Simulation summary

formula, space group, method, remark, energy of mixing from Bi2Sb2Se3Te3 and As2Sb2Se3Te3 in the Cm structure [meV/atom]
Bi3AsSb4Se6Te6, Pm, PBEsol+D3(BJ), doubtful: it includes the strain energy of another functional's geometry, 10.32